Simulation summary

crystal, case, theory, remark, result
LaSb(100) [Fm-3m] on a BaSiF6(11-20) [R-3m] substrate, -, r²SCAN+rVV10 with HSE06 band edges, this method failed a lab check: a barrier's change between two metals on one substrate, ΦBn 3.26 eV; ΦBp 7.06 eV
"crystalline VWN2/a-HfSiO4 stack, interfacial oxygen 4.5 nm⁻²", -, r²SCAN with HSE06 band edges, a learned potential made the glass; doubtful, ΦBp 3.455 eV
Au2Ga on Si(111), -, r²SCAN with HSE06 band edges, this method failed its lab check, ΦBn 0.80 eV; ΦBp 0.31 eV
AlInAs2(112) [P-4m2] [zincblende (110)]/AlInN2(100) [Pmc21] [wurtzite (11-20)] heterostructure, -, r²SCAN+rVV10 with HSE06 band edges, -, valence-band offset (AlInAs2 minus AlInN2) 1.09 eV; conduction-band offset (AlInAs2 minus AlInN2) -0.02 eV
Y3Au2 on GaSb(001), -, r2SCAN, -, interface energy -0.96 J/m²
"CuAlSe2(103) [I-42d]/AgAlS2(103) [I-42d] heterostructure, lattice match 2", -, r²SCAN+rVV10 with dielectric-dependent hybrid r²SCAN band edges, not checked against measurements, valence-band offset (CuAlSe2 minus AgAlS2) 1.30 eV; conduction-band offset (CuAlSe2 minus AgAlS2) 0.06 eV
I4/mcm Hf2Ge(112) on P63mc BeO(0001)A, -, r²SCAN+rVV10, -, d_min (film–substrate) 2.16 Å; interface dipole Δ 0.69 eV
MoSi2(001) [I4/mmm] grown on ZrOS(110) [P213], -, r²SCAN+rVV10, this method failed a lab check: work of separation, W_sep 1.21 J/m²
LaOF(001) [P4/nmm] grown on Mo2N(001) [I41/amd], -, r²SCAN+rVV10, this method missed its lab check, out-of-plane electronic dielectric constant of the film 3.15
LaZn(100) [Pm-3m] grown on NdSF(001) [P4/nmm], -, r²SCAN+rVV10, -, d_min (film–substrate) 2.86 Å; interface dipole Δ -1.51 eV
CaHI(001) [P4/nmm]/KCl(100) [Fm-3m] heterostructure, -, r²SCAN+rVV10 with HSE06 band edges, -, valence-band offset (CaHI minus KCl) 0.70 eV; conduction-band offset (CaHI minus KCl) -1.98 eV
Pnma IrSi(101) on Fm-3m RbCl(100), -, r²SCAN+rVV10 with HSE06 band edges, this method failed a lab check: a barrier's change between two metals on one substrate, ΦBn 3.69 eV; ΦBp 2.61 eV
1L SnS2 contacted by TiN(110), -, r²SCAN+rVV10, the sheet didn't stay whole, unrelaxed work of separation W_sep 4.940 J/m²; monolayer–substrate separation 2.333 Å; work function Φ of the contact 3.105 eV; vacuum level change (sheet-covered minus bare surface) 2.414 eV
MoNi3 on Si(110), -, r2SCAN, -, interface energy -0.31 J/m²
Bi2MoO6(100) [Pca21]/BaO(100) [Fm-3m] heterostructure, -, r²SCAN+rVV10 with HSE06 band edges, -, valence-band offset (Bi2MoO6 minus BaO) -0.85 eV; conduction-band offset (Bi2MoO6 minus BaO) -1.03 eV
beryllium substitution for indium at the TiN(001)/InP(001) interface, areal density 1.43 × 10¹⁴ cm⁻², r2SCAN, an idealized interface; this method failed its lab check on Si and Ge, "site energy when replacing indium in the interior of InP, with the main interface site taken as zero 0.65 eV; relative energy (In-site substitution in the 6th InP atomic layer vs. main interfacial site) 0.45 eV; energy difference ΔE when replacing In in the fourth InP atomic layer, measured from the main interface site 0.00 eV; E(In site, 2nd InP atomic layer) − E(main interface site) 0.24 eV"
In5Cl9(10-11) [R-3c]/SnO2(110) [P42/mnm] heterostructure, -, r²SCAN+rVV10 with HSE06 band edges, -, valence-band offset (In5Cl9 minus SnO2) 1.58 eV; conduction-band offset (In5Cl9 minus SnO2) 2.41 eV
Nb3Pt(110) [Pm-3n] grown on CdTe(110) [F-43m], -, r²SCAN+rVV10, this method failed a lab check: work of separation, W_sep 2.09 J/m²
NbSb2(20-1) [C2/m] grown on HfH2(101) [I4/mmm], -, r²SCAN+rVV10, -, W_sep 1.63 J/m²; d_min (film–substrate) 2.54 Å; contact potential difference Φ(NbSb2) − Φ(HfH2) 1.09 eV
"AlAsSb (Sb fraction 0.8125)–InAs heterointerface, pseudomorphic on InAs(110)", -, HSE06 + SOC, -, conduction-band offset (InAs minus AlAs0.1875Sb0.8125) -1.319 eV; valence-band offset (AlAs0.1875Sb0.8125 minus InAs) 0.123 eV; theoretical band gap of AlAs0.1875Sb0.8125 1.496 eV; theoretical band gap of InAs 0.300 eV
Fm-3m TiN(100) on P-3m1 CaI2(0001), -, r²SCAN+rVV10, -, d_min (film–substrate) 3.40 Å; interface dipole Δ -0.05 eV
ScAu/ZnO(10-10), -, r²SCAN with HSE06 band edges, this method failed its lab check, ΦBn -0.18 eV; ΦBp 2.68 eV
Ru/GaN(0001), -, r2SCAN, -, interface energy 2.33 J/m²
Ta(110) coating on α-silicon nitride-structured Si3N4(0001), -, r²SCAN+rVV10, this method failed its lab check, W_sep 3.29 J/m²; adhesion work (no more than twice the surface energy of the metal) 3.29 J/m²; wetting angle 81 degrees
Sn_Si at the C54-TiSi2(311)/Si(111) interface, areal density 1.3 × 10¹⁴ cm⁻², r2SCAN, an idealized interface; this method failed its lab check, change in n-type Schottky barrier height (doped − undoped) -0.04 eV
PaOBr3(001) [C2/m] grown on GaAs(110) [F-43m], -, r²SCAN+rVV10, -, W_sep 0.12 J/m²; d_min (film–substrate) 3.12 Å; interface dipole Δ 0.24 eV
CaF2(110) [Fm-3m]/Mg2Sn(110) [Fm-3m] heterostructure, -, r²SCAN+rVV10 with HSE06 band edges, -, valence-band offset (CaF2 minus Mg2Sn) -7.85 eV; conduction-band offset (CaF2 minus Mg2Sn) 1.60 eV
vertical ZrS2/SnSe heterostructure of monolayers, -, r²SCAN+rVV10 with HSE06 band edges, "unreliable, as it has next to no gap", conduction-band offset (ZrS2 minus SnSe) -1.238 eV
TaNi2(001) [I4/mmm] grown on SnS2(0001) [P-3m1], -, r²SCAN+rVV10, this method failed a lab check: work of separation, W_sep 2.96 J/m²
Cmce Ga(111) on P-62m TaN(11-20), -, r²SCAN+rVV10, -, d_min (film–substrate) 1.95 Å
a-Sc0.5Si0.5O1.07N0.46/AlGaAs2 heterojunction, -, r²SCAN with hybrid band edges, a learned potential made the glass; this method failed its lab check, electron tunneling barrier 1.538 eV; hole tunneling barrier 2.348 eV
K2PtS2(001) [Immm] grown on GeS(001) [Pnma], -, r²SCAN+rVV10, -, W_sep 0.56 J/m²; d_min (film–substrate) 2.58 Å; interface dipole Δ -2.37 eV